First-principles data

Within r2SCAN+SOC, Ge2 Nb1 Ta1 Zr2 [Immm, no. 71] ((001) biaxial strain, ε = +3%) is found to have a density of states within about 0.2 eV of the Fermi level of 0.487 states/eV per atom, an energy relative to the unstrained cell of 30.99 meV/atom and a mean in-plane stress, positive in tension of 8.313 GPa.
Au1 Ni1 Sn1 [P4/nmm, no. 129] was studied in hybrid DFT (HSE06), where its density of states within about 0.2 eV of the Fermi level equals 0.395 states/eV per atom.
Within hybrid DFT (HSE06), Cu3 Rh1 [Pmmm, no. 47] (with the lattice vectors of AuCu<sub>3</sub>) (remark: doubtful: the cells may be in different spin or electronic states, so their differences needn't come from the stated change) is found to have a density of states within about 0.2 eV of the Fermi level of 0.351 states/eV per atom.
Fe2 Ga1 Ni2 [R-3m, no. 166] was studied in DFT-LDA, where its density of states within about 0.2 eV of the Fermi level equals 1.000 states/eV per atom, its spin polarisation near the Fermi level equals -61.14 % and its largest spin moment on one atom equals 2.662 μB.
Within rVV10, Hf1 Pt1 Te6 Zr1 [P3m1, no. 156] is found to have a density of states within about 0.2 eV of the Fermi level of 0.304 states/eV per atom, a shear modulus (Hill average) of 21.17 GPa, a Young's modulus (Hill average) of 52.96 GPa, an elastic constant C11 of 88.51 GPa, an elastic constant C12 of 24.85 GPa and an elastic constant C13 of 18.45 GPa.
Within DFT (PBEsol), As1 Cu1 In1 O4 [I-4, no. 82] (with the lattice vectors of AgCuAsO<sub>4</sub>) is found to have a density of states within about 0.2 eV of the Fermi level of 0.222 states/eV per atom.
Within DFT (PBEsol), C4 Mo1 Ti3 [I4/mmm, no. 139] is found to have a density of states within about 0.2 eV of the Fermi level of 0.297 states/eV per atom, a shear modulus (Hill average) of 216.9 GPa, a Young's modulus (Hill average) of 523.3 GPa, an elastic constant C11 of 647.6 GPa, an elastic constant C12 of 127.5 GPa and an elastic constant C13 of 122.1 GPa.
In1 P1 Pt5 [P4/mmm, no. 123] (with the lattice vectors of Pt<sub>5</sub>AlP) was studied in hybrid DFT (HSE06), where its density of states within about 0.2 eV of the Fermi level equals 0.112 states/eV per atom.
Within DFT-LDA, Al1 Cd1 Zr2 [P4/mmm, no. 123] is found to have a density of states within about 0.2 eV of the Fermi level of 0.748 states/eV per atom, a mean Fermi velocity of 3.493 10⁵ m/s, a shear modulus (Hill average) of 46.50 GPa, a Young's modulus (Hill average) of 122.5 GPa, an elastic constant C11 of 142.3 GPa and an elastic constant C12 of 97.66 GPa.
Fe2 Mn1 N1 Zn1 [P4/mmm, no. 123] was studied in r2SCAN+SOC, where its density of states within about 0.2 eV of the Fermi level equals 0.463 states/eV per atom, its largest spin moment on one atom equals 3.422 μB and its largest orbital moment on one atom, in size equals 0.040 μB.
Within BEEF-vdW, In3 Rh4 Ti1 [P4/mmm, no. 123] is found to have a density of states within about 0.2 eV of the Fermi level of 0.516 states/eV per atom.
Within MS0, Fe1 Ni1 P1 [P-62m, no. 189] (shear strain of +3.6% between the [11-20] and [0001] directions) is found to have a density of states within about 0.2 eV of the Fermi level of 0.381 states/eV per atom, a spin polarisation near the Fermi level of 12.16 % and a largest spin moment on one atom of 1.871 μB.